reaction Co(CH3NC(CH3)NCH2)(Me-amd)* → Co(Me-amd)* + CH3NC(CH3)NCH2* on Al/Co-terminated CoAl(110), Me-amd: N,N'-dimethylacetamidinate by harmonic transition-state theory on RPBE//rev-vdW-DF2 (remark: only an estimate, as no saddle converged) → base-10 logarithm of the forward reaction rate constant in s⁻¹ at 200 °C 5.3, base-10 logarithm of the forward reaction rate constant in s⁻¹ at 300 °C 6.4, base-10 logarithm of the forward reaction rate constant in s⁻¹ at 400 °C 7.1, 300 °C reverse rate constant per site at unit coverages, log10(k/s⁻¹) 7.7
CHCHCHCHC* dissociation to CHCCHCHC* + H* on the (110) face of the γ phase of TiAl, Al-terminated by harmonic transition-state theory on optB88-vdW//rev-vdW-DF2 (remark: the same calculation in rev-vdW-DF2 missed its lab check on barriers; the surface itself rearranges) → base-10 logarithm of the forward reaction rate constant in s⁻¹ at 200 °C -1.2, base-10 logarithm of the forward reaction rate constant in s⁻¹ at 300 °C 1.3, base-10 logarithm of the forward reaction rate constant in s⁻¹ at 400 °C 3.0, 300 °C reverse rate constant per site at unit coverages, log10(k/s⁻¹) -1.0
elementary step CHCCCH2CHCO* + * → CHCH2CCCH* + CO* on Rh(211) by harmonic transition-state theory on optB88-vdW//rev-vdW-DF2 (remark: the same calculation in rev-vdW-DF2 missed its lab check on barriers) → base-10 logarithm of the forward reaction rate constant in s⁻¹ at 200 °C 8.8, base-10 logarithm of the forward reaction rate constant in s⁻¹ at 300 °C 9.6, base-10 logarithm of the forward reaction rate constant in s⁻¹ at 400 °C 10.1, 300 °C reverse rate constant per site at unit coverages, log10(k/s⁻¹) 3.6
elementary step NH2N* + * → NH2* + N* on Ru(0001) by harmonic transition-state theory on rev-vdW-DF2 (remark: this method missed its lab check on barriers) → base-10 logarithm of the forward reaction rate constant in s⁻¹ at 200 °C 8.6, base-10 logarithm of the forward reaction rate constant in s⁻¹ at 300 °C 9.4, base-10 logarithm of the forward reaction rate constant in s⁻¹ at 400 °C 10.0, 300 °C reverse rate constant per site at unit coverages, log10(k/s⁻¹) -4.9
reaction MoH2Cp2* → MoH2(Cp)* + (Cp)* on Mo(110) precovered with 11.4 O per nm², 1.75 nm² cell by harmonic transition-state theory on rev-vdW-DF2 (remark: this method missed its lab check on clean surfaces' barriers; the layer has a lower arrangement that the search missed; the barrier may be far too high, as the path may not begin at the reactant's lowest pose; may be too fast, as any rise to the separated fragments isn't counted) → base-10 logarithm of the forward reaction rate constant in s⁻¹ at 200 °C -6.4, base-10 logarithm of the forward reaction rate constant in s⁻¹ at 300 °C -2.9, base-10 logarithm of the forward reaction rate constant in s⁻¹ at 400 °C -0.4, common logarithm of the reaction probability per surface collision from the gas phase at 300 °C, layer blocking not included -4.9
the reaction cyclo[CCHCHCHCHCH]* → cyclo[CCCHCHCHCH]* + H* on Mo/Si-terminated tetragonal MoSi2(110) by harmonic transition-state theory on r2SCAN+rVV10//rev-vdW-DF2 (remark: the same calculation in rev-vdW-DF2 missed its lab check on barriers) → base-10 logarithm of the forward reaction rate constant in s⁻¹ at 200 °C 10.3, base-10 logarithm of the forward reaction rate constant in s⁻¹ at 300 °C 10.8, base-10 logarithm of the forward reaction rate constant in s⁻¹ at 400 °C 11.2, 300 °C reverse rate constant per site at unit coverages, log10(k/s⁻¹) 7.6
reaction Ti(CH3NCH2)(N(CH3)2)2(Cp)* → Ti(N(CH3)2)2(Cp)* + CH3NCH2* on Si-terminated C49-TiSi2(021) (axes a < c < b) by harmonic transition-state theory on r2SCAN+rVV10//rev-vdW-DF2 (remark: the same calculation in rev-vdW-DF2 missed its lab check on barriers) → base-10 logarithm of the forward reaction rate constant in s⁻¹ at 200 °C 3.7, base-10 logarithm of the forward reaction rate constant in s⁻¹ at 300 °C 5.2, base-10 logarithm of the forward reaction rate constant in s⁻¹ at 400 °C 6.2, 300 °C reverse rate constant per site at unit coverages, log10(k/s⁻¹) -2.8
elementary step CH3C(O)N* + * → CH3CN* + O* on Cu(111) by harmonic transition-state theory on optB88-vdW//rev-vdW-DF2 (remark: the same calculation in rev-vdW-DF2 missed its lab check on barriers) → base-10 logarithm of the forward reaction rate constant in s⁻¹ at 200 °C 2.1, base-10 logarithm of the forward reaction rate constant in s⁻¹ at 300 °C 4.1, base-10 logarithm of the forward reaction rate constant in s⁻¹ at 400 °C 5.4, 300 °C reverse rate constant per site at unit coverages, log10(k/s⁻¹) 9.5
loss of one Cl atom from adsorbed AlClF2 to the Al/Rh-terminated RhAl(110) surface, leaving AlF2* and Cl* by harmonic transition-state theory on r2SCAN+rVV10//rev-vdW-DF2 (remark: the same calculation in rev-vdW-DF2 missed its lab check on barriers) → base-10 logarithm of the forward reaction rate constant in s⁻¹ at 200 °C 10.5, base-10 logarithm of the forward reaction rate constant in s⁻¹ at 300 °C 10.9, base-10 logarithm of the forward reaction rate constant in s⁻¹ at 400 °C 11.1, 300 °C reverse rate constant per site at unit coverages, log10(k/s⁻¹) 9.6, log10 of the probability of reaction per surface impingement from the gas at 300 °C 0.0
AlHF(a) → AlF(a) + H(a) on the Al-terminated (110) face of Al3Ta by harmonic transition-state theory on optB88-vdW//rev-vdW-DF2 (remark: the same calculation in rev-vdW-DF2 missed its lab check on barriers; the saddle has no imaginary mode on a rigid slab) → base-10 logarithm of the forward reaction rate constant in s⁻¹ at 200 °C 6.1, base-10 logarithm of the forward reaction rate constant in s⁻¹ at 300 °C 7.6, base-10 logarithm of the forward reaction rate constant in s⁻¹ at 400 °C 8.6, 300 °C reverse rate constant per site at unit coverages, log10(k/s⁻¹) 13.1
reaction OH* → H* + O* on Si-terminated ZrSi2(021) (axes c < a < b) by harmonic transition-state theory on rev-vdW-DF2 (remark: this method missed its lab check on barriers) → base-10 logarithm of the forward reaction rate constant in s⁻¹ at 200 °C 3.6, base-10 logarithm of the forward reaction rate constant in s⁻¹ at 300 °C 5.2, base-10 logarithm of the forward reaction rate constant in s⁻¹ at 400 °C 6.4, 300 °C reverse rate constant per site at unit coverages, log10(k/s⁻¹) -0.8
the reaction Ir(CH2CHCHCH2)* + O* → Ir* + CH2CHCH(CH2)O* on Ir(111) by harmonic transition-state theory on optB88-vdW//rev-vdW-DF2 (remark: the same calculation in rev-vdW-DF2 missed its lab check on barriers; the saddle is only one stage's, and another may be higher; a much lower path may exist; DFT didn't follow the whole path) → 200 °C forward rate constant per site at unit coverages, log10(k/s⁻¹) -6.9, 300 °C forward rate constant per site at unit coverages, log10(k/s⁻¹) -3.5, 400 °C forward rate constant per site at unit coverages, log10(k/s⁻¹) -1.2, 300 °C reverse rate constant per site at unit coverages, log10(k/s⁻¹) 5.7
SiHCl3* ⟶ SiCl3* + H* at the Si-terminated (011) facet of RhSi (MnP structure type, lattice constants b < a < c) by harmonic transition-state theory on RPBE//rev-vdW-DF2 (remark: the reactant is unbound in this method, so this means little) → base-10 logarithm of the forward reaction rate constant in s⁻¹ at 200 °C 10.7, base-10 logarithm of the forward reaction rate constant in s⁻¹ at 300 °C 10.9, base-10 logarithm of the forward reaction rate constant in s⁻¹ at 400 °C 11.1
the reaction SiHCl* → SiH* + Cl* on Si-terminated CoSi2(111) by harmonic transition-state theory on rev-vdW-DF2 (remark: this method missed its lab check on barriers; the barrier may be too low, as DFT didn't follow the whole path) → base-10 logarithm of the forward reaction rate constant in s⁻¹ at 200 °C 4.5, base-10 logarithm of the forward reaction rate constant in s⁻¹ at 300 °C 5.9, base-10 logarithm of the forward reaction rate constant in s⁻¹ at 400 °C 6.9, 300 °C reverse rate constant per site at unit coverages, log10(k/s⁻¹) 7.0
the reaction HI* → H* + I* on Mo/N-terminated β-Mo2N(001) by harmonic transition-state theory on rev-vdW-DF2 (remark: this method missed its lab check on barriers) → base-10 logarithm of the forward reaction rate constant in s⁻¹ at 200 °C 11.8, base-10 logarithm of the forward reaction rate constant in s⁻¹ at 300 °C 12.0, base-10 logarithm of the forward reaction rate constant in s⁻¹ at 400 °C 12.1, 300 °C reverse rate constant per site at unit coverages, log10(k/s⁻¹) -8.4, log10 of the probability of reaction per surface impingement from the gas at 300 °C 0.0
loss of one H atom from adsorbed N(CH3)2 to the Ni/Si-terminated NiSi(111) surface, leaving CH3NCH2* and H* by harmonic transition-state theory on optB88-vdW//rev-vdW-DF2 (remark: the same calculation in rev-vdW-DF2 missed its lab check on barriers) → base-10 logarithm of the forward reaction rate constant in s⁻¹ at 200 °C 3.4, base-10 logarithm of the forward reaction rate constant in s⁻¹ at 300 °C 4.9, base-10 logarithm of the forward reaction rate constant in s⁻¹ at 400 °C 6.0, 300 °C reverse rate constant per site at unit coverages, log10(k/s⁻¹) 1.1
*TiNBr3 + *H → *TiNBr2 + *HBr on the mixed N/Ti-terminated TiN(100) surface by harmonic transition-state theory on RPBE//rev-vdW-DF2 (remark: freeing the products takes more than this barrier; only an estimate, as no saddle converged; a reactant or product has no intact minimum) → 200 °C forward rate constant per site at unit coverages, log10(k/s⁻¹) -0.5, 300 °C forward rate constant per site at unit coverages, log10(k/s⁻¹) 1.9, 400 °C forward rate constant per site at unit coverages, log10(k/s⁻¹) 3.6
reaction Al(N(CH3)2)(MeCp)* → Al(N(CH3)2)* + (MeCp)* on Al/Sc-terminated Al3Sc(111) by harmonic transition-state theory on optB88-vdW//rev-vdW-DF2 (remark: the same calculation in rev-vdW-DF2 missed its lab check on barriers; the surface itself rearranges) → base-10 logarithm of the forward reaction rate constant in s⁻¹ at 200 °C 9.3, base-10 logarithm of the forward reaction rate constant in s⁻¹ at 300 °C 9.9, base-10 logarithm of the forward reaction rate constant in s⁻¹ at 400 °C 10.3, 300 °C reverse rate constant per site at unit coverages, log10(k/s⁻¹) 7.1
reaction Ru(chd)(CO)3* → Ru(chd)(CO)2* + CO* on Al-terminated RuAl(100), chd: 1,3-cyclohexadiene by harmonic transition-state theory on r2SCAN+rVV10//rev-vdW-DF2 (remark: the same calculation in rev-vdW-DF2 missed its lab check on barriers; an adsorbed state has a lower form, perhaps behind a barrier; DFT didn't follow the whole path) → base-10 logarithm of the forward reaction rate constant in s⁻¹ at 200 °C 9.4, base-10 logarithm of the forward reaction rate constant in s⁻¹ at 300 °C 9.8, base-10 logarithm of the forward reaction rate constant in s⁻¹ at 400 °C 10.2
the reaction SiBr3Cl* → SiBr2Cl* + Br* on Si-terminated NbSi2(10-12) by harmonic transition-state theory on rev-vdW-DF2 (remark: this method missed its lab check on barriers) → base-10 logarithm of the forward reaction rate constant in s⁻¹ at 200 °C 9.8, base-10 logarithm of the forward reaction rate constant in s⁻¹ at 300 °C 10.3, base-10 logarithm of the forward reaction rate constant in s⁻¹ at 400 °C 10.7, 300 °C reverse rate constant per site at unit coverages, log10(k/s⁻¹) -3.1, log10 of the probability of reaction per surface impingement from the gas at 300 °C -2.7
dissociation of SiI3OCH(CH2N(CH3)2)(CH3)* into SiI2OCH(CH2N(CH3)2)(CH3)* and I* on Si-terminated NiSi2(111) by harmonic transition-state theory on optB88-vdW//rev-vdW-DF2 (remark: the same calculation in rev-vdW-DF2 missed its lab check on barriers) → base-10 logarithm of the forward reaction rate constant in s⁻¹ at 200 °C 11.1, base-10 logarithm of the forward reaction rate constant in s⁻¹ at 300 °C 11.4, base-10 logarithm of the forward reaction rate constant in s⁻¹ at 400 °C 11.7, 300 °C reverse rate constant per site at unit coverages, log10(k/s⁻¹) 0.8, log10 of the probability of reaction per surface impingement from the gas at 300 °C 0.0
the reaction CNH* → CN* + H* on Ni-terminated δ-Ni2Si(100) (axes b < a < c) by harmonic transition-state theory on RPBE//rev-vdW-DF2 → base-10 logarithm of the forward reaction rate constant in s⁻¹ at 200 °C 5.3, base-10 logarithm of the forward reaction rate constant in s⁻¹ at 300 °C 6.7, base-10 logarithm of the forward reaction rate constant in s⁻¹ at 400 °C 7.7, 300 °C reverse rate constant per site at unit coverages, log10(k/s⁻¹) 4.2
Al–CH3CH(CH3)O bond cleavage in Al(CH3CH(CH3)O)* to give Al* + CH3CH(CH3)O* on the Al-terminated (110) surface of Al3Ti by harmonic transition-state theory on r2SCAN+rVV10//rev-vdW-DF2 (remark: the same calculation in rev-vdW-DF2 missed its lab check on barriers; may include the slab's own magnetism) → base-10 logarithm of the forward reaction rate constant in s⁻¹ at 200 °C 6.5, base-10 logarithm of the forward reaction rate constant in s⁻¹ at 300 °C 7.4, base-10 logarithm of the forward reaction rate constant in s⁻¹ at 400 °C 8.1, 300 °C reverse rate constant per site at unit coverages, log10(k/s⁻¹) 7.6
the reaction C2H6* → 2 CH3* on Ni(111) by harmonic transition-state theory on rev-vdW-DF2 (remark: this method missed its lab check on barriers) → base-10 logarithm of the forward reaction rate constant in s⁻¹ at 200 °C -9.8, base-10 logarithm of the forward reaction rate constant in s⁻¹ at 300 °C -6.1, base-10 logarithm of the forward reaction rate constant in s⁻¹ at 400 °C -3.6, 300 °C reverse rate constant per site at unit coverages, log10(k/s⁻¹) -4.9, log10 of the probability of reaction per surface impingement from the gas at 300 °C -18.1